{"formula": "Si-site P near the boundary between SiO₂ and polar-face 4H-SiC", "case": "2.3 Å into the amorphous SiO2 from interface 2, the C face, (000-1), of 4H-SiC against SiO2, at a site bonded to 1 C + 3 O", "xc": "hybrid DFT (HSE06)", "remark": "one site in one model; a metastable level; this method missed its lab check", "optical transition level for charge 0 → -1 above EV of 4H-SiC [eV]": 2.82, "Franck-Condon relaxation energy in charge state -1 after the vertical transition from 0 [eV]": 0.58, "optical transition level for charge -1 → 0 above EV of 4H-SiC [eV]": 1.65, "Franck-Condon relaxation energy in charge state 0 after the vertical transition from -1 [eV]": 0.59, "ΔQ = (Σ mi ΔR_i²)^½ between charge states 0 and -1 [amu^½ Å]": 1.6}
{"formula": "adsorbed Bi monomer on clean α-Al₂O₃(0001)", "xc": "transition-state theory on PBEsol with r²SCAN+rVV10's prefactor", "remark": "the same calculation in r2SCAN+rVV10 missed its lab check on barriers", "surface-diffusion hop rate per path, lowest-barrier direction, 25 °C [s⁻¹]": 180000, "surface-diffusion hop rate per path, lowest-barrier direction, 100 °C [s⁻¹]": 4.2e+06, "surface-diffusion hop rate per path, lowest-barrier direction, 250 °C [s⁻¹]": 1.5e+08, "surface-diffusion hop rate per path, lowest-barrier direction, 400 °C [s⁻¹]": 1.1e+09}
{"formula": "In-Ga-Zn oxide (amorphous, 3:1:2 metal atomic ratio)", "case": "O atom (bonded to 2 In, 1 Ga and 1 Zn; 3.24 Å from the defect) at an O vacancy holding two H (charge +2; as one H on metal and a hydroxyl; the missing O was bonded to 4 In; nearest metals In at 2.1 Å, In at 2.3 Å, In at 2.3 Å, In at 2.6 Å and Ga at 3.5 Å)", "xc": "DFT (r2SCAN)", "remark": "not checked against measurements; a learned potential made the glass; without the cell's charged background, about 0.2 eV higher per unit of positive charge; with the core hole its sign may differ", "initial-state O 1s core-level shift (CLS) from the mean O binding energy in the defect-free film [eV]": -0.01, "initial-state O 1s core-level shift (CLS) from the same atom's binding energy in the pristine structure [eV]": -0.29}
{"formula": "bare diamond(001)-2×1", "case": "neutral Si atom on C's site, lateral cell area of 1.01 nm²", "xc": "rev-vdW-DF2//r²SCAN+rVV10", "remark": "r2SCAN+rVV10 missed its lab check; includes a rearrangement of the surface; its electronic state is in doubt", "energy of the atom in the outermost layer relative to the ninth layer [eV]": -3.45, "third-layer segregation energy under a dimer row, referenced to the ninth layer, negative if favourable [eV]": -1.28}
{"formula": "bare germanium (001) wafer surface, 2×1 reconstructed", "case": "reaction Si(SiH3)4(g) → Si(SiH3)3* + SiH3* (dissociative adsorption; the two halves go to facing atoms of two dimer rows) at whichever two nearby dimer atoms give the lowest path (bare Ge and bare Ge), lateral cell area of 2.56 nm²", "xc": "RPBE//r²SCAN+rVV10", "remark": "r2SCAN+rVV10 missed its lab check on barriers", "activation energy from the adsorbed state [eV]": 0.59, "TS energy vs. separated reactants [eV]": 1.39, "barrier for the reverse reaction [eV]": 1.66, "overall activation energy, largest rise from any state to a later one [eV]": 1.39}
{"formula": "initially bare Al(110), then modified (added F: 13.3 per nm²)", "case": "recoil ejection of AlF from the surface, kick along the outward normal to the group AlF as a whole with ligands that it shared with its neighbours, which has 1 Al-Al, 5 Al-F and 1 F-Al bonds to the surface and whose Al lies 2.37 Å below the highest atom, 0.90 nm² cell at 0 K", "xc": "r²SCAN+rVV10 on r²SCAN geometries", "remark": "the same calculation in r2SCAN missed its lab check on differences between elements' cohesive energies", "unrelaxed removal energy of neutral AlF (all atoms fixed) [eV]": 8.37}
{"formula": "amorphous Si3N4 with 4.3 F and 4.3 NH per nm²", "case": "Br atom (no bond to the surface; accepting 2 H bonds from N) of reacted HBr (split into Br (with no bond to the surface) and H (on N)), coverage 0.86 per nm²", "xc": "HSE06 ΔSCF on r²SCAN+rVV10 geometries", "remark": "not checked against measurements; one small patch, and a learned potential made the glass; the surface is metastable, as it has a lower form; other products may be lower", "EB(Br 3d5/2) − EB(Br 3d5/2, Br bonded to H in HBr gas) [eV]": -5.42}
{"formula": "Fe on Ga's site near the interface of amorphous Al2O3 on amorphous InGa3Zn2O8", "case": "0.4 Å into the amorphous InGa3Zn2O8 from interface 1, at a site bonded to 4 O", "xc": "HISS", "remark": "one site in one model; includes a wider rearrangement of the stack; not converged with the cell's size; an unsure charge correction", "U_eff (q = +2) [eV]": 0.27, "U_eff (q = +1) [eV]": 1.06, "U_eff (q = 0) [eV]": 1.18}
{"formula": "H at an O vacancy site in amorphous In Y oxide with In and Y in the atomic ratio 5:1", "case": "Fermi level at the conduction-band minimum, relative to ½O₂ and ½H₂", "xc": "hybrid DFT (HSE06)", "remark": "a learned potential made the glass; not checked against measurements", "std. dev. of formation energy over sites, q = +1 [eV]": 0.22}
{"formula": "As replacing Ga near the interface between an Al₂O₃ overlayer and In₀.₅Ga₀.₅As(110)", "case": "in In₀.₅Ga₀.₅As, 5.0 Å off interface 2, lower face (110) of In₀.₅Ga₀.₅As against Al₂O₃, bonded to 4 As", "xc": "hybrid DFT (HSE06)", "remark": "one site in one model", "total spin magnetic moment (q = +1) [μB]": 1, "shortest bond length of the As atom, to As, charge state +1 [Å]": 2.542, "IAO charge of the As atom, charge state +1 [e]": 0.25, "max. Hirshfeld spin per atom (As, q = +1) [μB]": 0.18}
{"formula": "wet-etch step in which aqueous F⁻ breaks the Sc-O bond of the Sc₂O₃ cluster model Sc(OH)F(H₂O)-OSc(OH)₂(H₂O)", "case": "3 extra explicit H2O, [etchant] = 1 M, incoming ligand coordinates to the metal first", "xc": "LC-ωPBE-D3(BJ)/SMD//B3LYP-D4", "remark": "this method missed its lab check; includes the metal's uptake of water; the metal may hold too few waters; forms with a further bridge, which can be much lower, were left out", "first transition-state free energy referenced to the reactants at infinite separation (scandium–fluorine bond formation, 25 °C) [kJ mol⁻¹]": -17.3, "Gibbs energy of the Sc–O cleavage transition state (TS2) at 25 °C measured from the reactants at infinite separation [kJ mol⁻¹]": -33.9}
{"formula": "GaF₃ + (CH₃)₂NNH₂ → Ga(CH₃N(CH₃)NH)F₂ + HF (protonolysis, gas phase)", "xc": "ωB97X-D3(BJ)", "length of the newly formed Ga–N bond in the first product [Å]": 1.79, "BO_Mayer(Ga–N) of the new bond in product 1": 1.23, "Hirshfeld atomic charge of gallium in product 1 [e]": 0.71, "newly formed H–F bond distance in product 2 [Å]": 0.93, "MBO(H–F) for the new bond in the second product": 0.97}
{"formula": "tetragonal strontium titanium oxide", "case": "manganese at the titanium position, charge 0, spin 3/2, about C1 symmetry, nucleus: O with 1 Ti at 1.92 Å, 1 Mn at 1.95 Å and 2 Sr at 2.66 to 2.69 Å, 1.95 Å from the atom with the most spin", "xc": "r²SCAN on HSE06 geometries", "remark": "some of the distortion may be the host's own; its structure isn't quite that of the measured centre; in a test radical the isotropic part was over 25% off the all-electron value", "isotropic ¹⁷O hyperfine constant A_iso [MHz]": -0.79, "¹⁷O anisotropic hfi parameter (A∥ − a)/2 [MHz]": 1.63}
{"formula": "reaction Mo(CH2CHCH2)Cp(CO)2* → Mo(CH2CCH2)Cp(CO)2* + H* on Mo(321) precovered with 1.8 CH2CHCH2 per nm²", "case": "lateral cell area: 1.67 nm²", "xc": "r²SCAN+rVV10//rev-vdW-DF2", "remark": "the same calculation in rev-vdW-DF2 missed its lab check on clean surfaces' barriers; the layer rearranges into a higher form than its reference, and a lower one may exist; the search may have missed a lower arrangement of the layer; the clean surface was searched harder than the layer; it binds differently on the clean surface", "transition-state destabilisation relative to the clean surface, both energies referenced to the gas (positive = less stable) [eV]": 0.76}
{"formula": "gaseous Te(NH2)(OtBu)⁺", "case": "doublet, cation of: amido(tert-butoxo)tellurium", "xc": "ωB97X-D3(BJ)", "net atomic charge of tellurium in the Hirshfeld scheme [e]": 0.75, "net Hirshfeld charge on the amido (NH2) group [e]": 0.12, "Hirshfeld charge of the tert-butoxy group [e]": 0.12, "Hirshfeld ρs(Te)": 0.66, "Hirshfeld spin population of the amido group": 0.21, "sum of Hirshfeld atomic spin populations over the tert-butoxido ligand": 0.13}
{"formula": "gaseous Mn(NH2)(CO)3⁺", "case": "sextet, cation of: amidotricarbonylmanganese", "xc": "B2GP-PLYP-D3(BJ)//ωB97X-D3(BJ)", "remark": "a ground state's spin is unsure", "electronic energy of the quartet relative to the sextet [eV]": 0.51}
{"formula": "NiSi₂ (nickel disilicide)", "sg": "Fm3̄m", "case": "mode I cleavage on (100), cubic fluorite, opposite faces terminated by Si and Ni respectively, layer spacing 1.35 Å at the cleavage plane", "xc": "PBEsol on rescaled r²SCAN geometries", "remark": "not checked against measurements", "work of cleavage into two relaxed (1×1) surfaces [J m⁻²]": 3.62, "rigid W_sep (both faces together, unrelaxed) [J m⁻²]": 4.02, "maximum traction under rigid separation (estimated at the r2SCAN peak-traction opening) [GPa]": 26.1}
{"formula": "reaction HI* → H* + I* on Rh(111) precovered with 2.5 Me-amd per nm²", "case": "1.57 nm² cell, Me-amd: N,N'-dimethylacetamidinate", "xc": "RPBE//rev-vdW-DF2", "remark": "any barrier to entering the layer is left out; the saddle is mainly another motion than the bond's breaking", "transition-state level on the energy profile, with the gas-phase reactant as zero [eV]": 0.35}
{"formula": "NiCl₂ (101̄4) surface", "case": "reaction Ni(acnac)* + Cl* + Hacnac(g) → Ni(acnac)2* + HCl(g) (acnac = 4-iminopent-2-en-2-olate) at a top Ni atom (originally bonded to 5 Cl), A = 1.44 nm² per surface cell", "xc": "rev-vdW-DF2//r²SCAN+rVV10", "remark": "not checked against measurements", "ΔE of ligand uptake [eV]": 0.18}
{"formula": "dimerized Si(100)-(2×1) with one NH₂ at the same end of every dimer in the row and one H at the opposite end", "case": "etch step (*Si)2(*SiH)Si(NH2) + HBr(g) → (*Si)(*SiH)SiBr(NH2) + *SiH (HBr breaking the Si-Si back bond), 1.18 nm² slab model", "xc": "r²SCAN+rVV10", "remark": "not checked against measurements", "ΔE_rxn (separated reactants → product, best site found) [eV]": -0.42}
{"formula": "a-In-Zn-O (cation ratio In:Zn = 2:1)", "case": "O atom (bonded to 3 In and 1 Zn; 3.55 Å from the defect) at interstitial H (charge -1; as H on metal; nearest metals In at 1.9 Å, In at 2.0 Å, Zn at 2.9 Å, In at 3.1 Å and In at 3.1 Å)", "xc": "LAK on r²SCAN geometries", "remark": "such values missed their lab check; a learned potential made the glass; usually not the lowest form at this charge", "¹⁷O quadrupole coupling constant (C_Q) [MHz]": -1.65}
{"formula": "cluster of 2 Re atoms on graphene", "case": "lowest-energy isomer identified, without surface reaction", "xc": "DFT-PBEsol", "remark": "the same calculation in r2SCAN+rVV10 missed its lab check", "Eb = [n E_adatom/slab − E_cluster/slab − (n − 1) E_slab]/n [eV]": 2.59, "energy to remove one atom from the cluster as an isolated adatom [eV]": 5.18}
{"formula": "clean GaN(10-10)", "case": "band of the O-H stretch of weakly hydrogen-bonded OH bonded to Ga (one mode per cell) at the reacting site after the step H2O(g) → OH* + H* (at two bonded surface atoms (bare Ga and bare N)), 1.3 nm² cell", "xc": "DFT-PBEsol", "remark": "not checked against measurements; the product may have lower forms; rough, from few k-points", "IR intensity per cell summed over both in-plane directions [km/mol]": 160}
{"formula": "GaN (P63mc) with Al on 6.25% of the Ga sites (2.7×10²¹ cm⁻³)", "case": "periodic array of neutral dopants, at the undoped r2SCAN lattice", "xc": "DFT (r2SCAN)", "remark": "not checked against measurements", "mean normal strain (εxx + εyy + εzz)/3 on freeing the cell [%]": -0.192, "(c − c₀)/c₀ expected on cell optimisation [%]": -0.230, "relative change in lattice parameter perpendicular to c at zero stress [%]": -0.174, "doping-induced linear strain coefficient β (ε = βN) [Å3]": -0.70, "calculated bandgap shift caused solely by the dopants' lattice strain [eV]": 0.041}